Simulation summary

Calculations on monoclinic C6H6N2O5 [P2_1/c] (at 2 GPa) with HSE06+D3 yield a calculated E_g of 4.2 eV.

Calculations on trigonal Cu2C2N2TeSe [P3m1] with r2SCAN yield a calculated E_g of 1.5 eV.

With PET-OMat-S (machine-learned potential), we obtain for cubic Ta3TiMn8Ga4 [Pm-3m] a bulk elastic modulus of 186 GPa.

Calculations on tetragonal PbSnS3 [P4/mbm] with HSE06 yield a calculated minimum direct band gap of 1.139 eV. Experiment gives PbSnS3 (orthorhombic, Pnma) a band gap of 1.05 eV.

With LDA, we obtain for Y4AsP2Se [P2/m] an E_f of -1.8 eV atom⁻¹.

Calculations on tetragonal Rh3IrAl4 [P4/mmm] (at 5 GPa) with r2SCAN yield a V/N of 13 A^3/atom.

Calculations on cubic Sc2GeO4 [Fd-3m] (at 16 GPa) with r2SCAN yield a V/N of 12 A^3/atom.

With rev-vdW-DF2, we obtain for BaPbZn2O2S2 [P3m1] a lowest optical phonon frequency at Γ (imaginary shown as negative) of 40.00 1/cm.

Calculations on Mg5Zr4 [I4/mmm] with EAM (force field) yield an elastic tensor component C44 of 53.10 GPa, a ν (Hill average) of 0.345, a longitudinal acoustic velocity (polycrystalline average) of 5.362 km/s, a polycrystalline transverse sound velocity of 2.607 km/s and a Debye temperature derived from elastic moduli of 311.6 K.

Calculations on tetragonal Ti2Ag [I4/mmm] with r2SCAN+SOC yield a D(E) averaged from about 0.2 eV below to about 0.2 eV above E_F of 0.603 states/eV per atom.

Calculations on trigonal NaAlS2 [P-3m1] with LDA yield a hole effective mass (harmonic mean over directions) of 0.748 m0, a Hill shear modulus of 42.73 GPa, a Young's modulus (Voigt–Reuss–Hill average) of 106.0 GPa, an elastic tensor component C11 of 149.9 GPa and an elastic tensor component C12 of 46.74 GPa.

With r2SCAN, we obtain for tetragonal SnGe4Se3Te2 [I4mm] (-2% isotropic strain within the (110) plane) a strain energy per atom of 8.833 meV/atom and a mean in-plane normal stress in the tension-positive convention of -2.776 GPa.